* ordered GeSe₀.₂₅S₀.₇₅ (space group #2), Si_S center, ordered alloy, Wyckoff position 2i, coordinated by 3 Ge at a mean distance of 2.44 Å, growth conditions minimizing its formation energy, μ_Si = -1.06 eV and μ_S = -0.6 eV referenced to the elemental phases: r2SCAN+rVV10 with HSE06 band edges (remark: not checked against measurements) energy of formation for net charge +4 with the electron chemical potential at the VBM 2.53 eV, energy of formation for net charge +3 with the electron chemical potential at the VBM 2.69 eV, energy of formation for net charge +2 with the electron chemical potential at the VBM 2.66 eV, energy of formation for net charge +1 with the electron chemical potential at the VBM 3.04 eV, energy of formation for net charge 0 with the electron chemical potential at the VBM 3.21 eV, energy of formation for net charge -1 with the electron chemical potential at the VBM 3.81 eV
* indium gallium zinc oxide (ZnInGaO₄) (space group #160), Coᵢ center, under the most favourable growth conditions for the dopant, Δμ_Co = 0 eV relative to the elemental phase: r2SCAN with HSE06 band edges (remark: not converged with the cell's size; a lower state may be missing; an unsure finite-size correction; the guest may have taken a host atom's site; not checked against measurements) energy of formation for net charge +4 with the electron chemical potential at the VBM -3.48 eV
* ZrSiO4 (space group I41/amd), Sn on Si's site, in the growth that favours it most, with chemical potentials relative to the elements of -3.41 eV for Sn and -7.11 eV for Si: r2SCAN with HSE06 band edges (remark: not converged with the cell's size; an unsure finite-size correction; not checked against measurements) energy of formation for net charge +3 with the electron chemical potential at the VBM 0.67 eV
* cubic La2O3 (space group Ia-3), Pb on La's site, on the 8a site with 6 O neighbours at a mean 2.45 Å, in the growth that favours it most, with chemical potentials relative to the elements of -1.49 eV for Pb and -7.53 eV for La: r2SCAN with HSE06 band edges (remark: not checked against measurements) energy of formation for net charge +1 with the electron chemical potential at the VBM -1.08 eV, energy of formation for net charge 0 with the electron chemical potential at the VBM 1.21 eV, energy of formation for net charge -1 with the electron chemical potential at the VBM 2.96 eV, energy of formation for net charge -2 with the electron chemical potential at the VBM 7.46 eV, energy of formation for net charge -3 with the electron chemical potential at the VBM 12.05 eV, formation energy with the Fermi level at midgap 0.50 eV
* BiSbTe₃ (space group #10), Taᵢ center, ordered alloy, under the most favorable growth conditions for the defect, Δμ_Ta = -0.84 eV relative to the elemental phase: r2SCAN+rVV10 with HSE06 band edges (remark: an unsure finite-size correction; a lower state may be missing; not checked against measurements) energy of formation for net charge +5 with the electron chemical potential at the VBM 1.22 eV, energy of formation for net charge +4 with the electron chemical potential at the VBM 1.41 eV, energy of formation for net charge +3 with the electron chemical potential at the VBM 1.53 eV, energy of formation for net charge +2 with the electron chemical potential at the VBM 1.89 eV, energy of formation for net charge +1 with the electron chemical potential at the VBM 2.29 eV, formation energy with the Fermi level at midgap 2.44 eV
* ordered Mg₀.₇₅Cd₀.₂₅Te (space group #215), Arᵢ center, ordered alloy, under the most favorable growth conditions for the defect, Δμ_Ar = 0 eV relative to the elemental phase: r2SCAN+rVV10 with HSE06 band edges (remark: a lower state may be missing; not checked against measurements) energy of formation for net charge 0 with the electron chemical potential at the VBM 1.68 eV, energy of formation for net charge -1 with the electron chemical potential at the VBM 4.92 eV, energy of formation for net charge -2 with the electron chemical potential at the VBM 7.81 eV, formation energy with the Fermi level at midgap 1.68 eV
* ordered Ga₀.₂₅Al₀.₇₅P (space group #215), Siᵢ center, ordered alloy, under the most favorable growth conditions for the defect, Δμ_Si = 0 eV relative to the elemental phase: r2SCAN with HSE06 band edges (remark: a lower state may be missing; the defect may not keep this charge in a larger cell; not checked against measurements) energy of formation for net charge -2 with the electron chemical potential at the VBM 8.89 eV
* fluorite calcium fluoride, Pdᵢ center, under the most favourable growth conditions for the dopant, Δμ_Pd = 0 eV relative to the elemental phase: r2SCAN with HSE06 band edges (remark: a lower state may be missing; not checked against measurements) energy of formation for net charge +1 with the electron chemical potential at the VBM -0.39 eV, energy of formation for net charge 0 with the electron chemical potential at the VBM 4.74 eV, energy of formation for net charge -1 with the electron chemical potential at the VBM 12.62 eV, energy of formation for net charge -2 with the electron chemical potential at the VBM 20.14 eV, formation energy with the Fermi level at midgap 4.33 eV
* rock-salt PbSe (space group Fm-3m), interstitial Zn, in the growth that favours it most, with chemical potentials relative to the elements of -0.32 eV for Zn: r2SCAN+rVV10 with HSE06 band edges (remark: a lower state may be missing; not checked against measurements) energy of formation for net charge +2 with the electron chemical potential at the VBM 0.14 eV, formation energy with the Fermi level at midgap 0.86 eV
* galena (PbS) (space group Fm-3m), As on S's site, in the growth that favours it most, with chemical potentials relative to the elements of 0 eV for As and -1.17 eV for S: r2SCAN+rVV10 with HSE06 band edges (remark: not checked against measurements) energy of formation for net charge +1 with the electron chemical potential at the VBM 1.31 eV, energy of formation for net charge -1 with the electron chemical potential at the VBM 0.64 eV, formation energy with the Fermi level at midgap 0.24 eV
* rhombohedral BTO (space group #160), Bi_Ba center, at the chemical-potential limit giving the lowest formation energy, Δμ(Bi) = 0 eV, Δμ(Ba) = -4.71 eV (elemental references): r2SCAN with HSE06 band edges (remark: not checked against measurements) energy of formation for net charge +1 with the electron chemical potential at the VBM -2.40 eV, formation energy with the Fermi level at midgap -0.43 eV
* ordered Ga₀.₅Al₀.₅Sb (space group #115), Liᵢ center, ordered alloy, under the most favorable growth conditions for the defect, Δμ_Li = -0.88 eV relative to the elemental phase: r2SCAN+rVV10 with HSE06 band edges + a hydrogenic model with r2SCAN's band mass (remark: a lower state may be missing; not checked against measurements) energy of formation for net charge 0 with the electron chemical potential at the VBM 0.94 eV